MgZr3Pt2PdAl2(110) surface (space group Amm2), 3.5 Å film
functional: DFT-PBEsol
electron affinity χ: 3.74 eV

MgYCuP2 (space group P3m1)
functional: DFT-PBEsol
C33: 99.53 GPa
C44: 48.60 GPa
Hill-averaged Poisson ratio: 0.246
longitudinal wave velocity of the polycrystalline aggregate: 5.868 km s⁻¹
v_t (polycrystal): 3.405 km s⁻¹
Debye characteristic temperature from elastic data: 426.3 K

Nb3IrPt2(110) surface (space group P4/mmm), 6.0 Å film
functional: DFT-PBEsol
density of states N(E) averaged over approximately E_F ± 0.2 eV: 0.965 states/eV per atom

CaYCu2Ga4(010) surface (space group Amm2), 10.6 Å film
functional: HSEsol
density of states N(E) averaged over approximately E_F ± 0.2 eV: 0.312 states/eV per atom

VTaO4 (space group C2/m), neutral vacant Ta site (Va_Ta), 36-atom cell
functional: DFT-r2SCAN
total spin moment per cell: 7 μB
max. atomic spin moment m_s: 1.402 μB

ZnOsF6 (space group P3)
functional: DFT (LDA)
max. atomic spin moment m_s: 1.879 μB

Ca4Ni (space group R-3m), Zn-on-Ni substitution (Zn_Ni), 1 in 7
functional: DFT-HSE06
density of states N(E) averaged over approximately E_F ± 0.4 eV: 0.637 states/eV per atom

rock-salt ruthenium monohydride, Ti-on-Ru substitution (Ti_Ru), 1 in 16
functional: DFT-r2SCAN
density of states N(E) averaged over approximately E_F ± 0.4 eV: 0.562 states/eV per atom

Pb6Te3Se2S (space group Pmm2)
functional: DFT-HSE06
ΔH_f: -0.50 eV/atom

HfMoN (space group P4/nmm)
functional: DFT (LDA)
density of states N(E) averaged over approximately E_F ± 0.2 eV: 0.403 states/eV per atom

PtPd4Cu4 (space group I4/mmm)
functional: HSEsol
theoretical electronic band gap: 0.00 eV

ScIrBi (space group F-43m)
functional: DFT-PBEsol
density of states N(E) averaged over approximately E_F ± 0.4 eV: 0.804 states/eV per atom

SnSb3Te6 (space group Cm), sheet, 2 layers
functional: HISS
density of states N(E) averaged over approximately E_F ± 0.2 eV: 0.278 states/eV per atom

CuAuO2 (space group P6_3/mmc), S-on-O substitution (S_O), 1 in 16
functional: BEEF-vdW
remark: doubtful: the run may have ended in a false, metastable or unconverged electronic or spin state
density of states N(E) averaged over approximately E_F ± 0.4 eV: 0.819 states/eV per atom
spin polarisation of the electronic states near the Fermi level: 0.00 %
total spin moment per cell: 0.124 μB
max. atomic spin moment m_s: 0.022 μB

CuB2C8N8 (copper(II) tetracyanoborate) (space group C2/m), 2D sheet, 1 layer
functional: r²SCAN+D3(BJ)
cleavage energy E_cl: 0.41 J/m²

La3Rh2Pt7 (space group C2/m), neutral Rh vacancy, 36-atom cell
functional: optB88-vdW
density of states N(E) averaged over approximately E_F ± 0.4 eV: 0.738 states/eV per atom

Y8InSn5 (space group I-4), neutral interstitial Y (Y_i), 28-atom cell
functional: DFT-r2SCAN
maximum host-atom displacement Δr_max: 0.339 Å

MgHg2Te3 (space group Cm), I substituting for Te (next to 2 Hg and 2 Mg), 1 in 18
functional: DFT-HSE06
theoretical largest energy gap near the Fermi level: 1.061 eV
theoretical gap between the highest occupied and lowest unoccupied levels: 0.000 eV

Ba2ScP2 (space group C2/c), As substituting for P, 1 in 12
functional: DFT-r2SCAN
lattice parameter along the a axis: 9.693 Å
b: 13.09 Å
c-axis lattice parameter: 6.588 Å
avg. dopant–NN distance (2 neighbors): 2.677 Å
change in average atomic volume: 0.551 %

YNi2CuGa4(10-10) surface (space group R-3m), 5.8 Å film
functional: DFT-HSE06
remark: doubtful: it includes the strain energy of another functional's geometry
surface energy σ: 1.43 J/m²

LaPtAs (space group P-6m2)
functional: PET-OMat-S (machine-learned potential)
V/N: 22.7 A^3/atom

Ba2In3GaO8 (space group R-3m)
functional: DFT-HSE06
remark: doubtful: it includes the strain energy of another functional's geometry
excess enthalpy over a mechanical mixture of Fd-3m BaIn2O4 and Fd-3m BaGa2O4: 2.779 meV/atom

HfTaNbC3 (space group P3m1)
functional: DFT-HSE06
density of states N(E) averaged over approximately E_F ± 0.4 eV: 0.330 states/eV per atom

CaIrPtSi2 (space group Cmme)
functional: DFT-r2SCAN
lattice parameter along the a axis: 5.823 Å
b: 5.827 Å
c-axis lattice parameter: 10.01 Å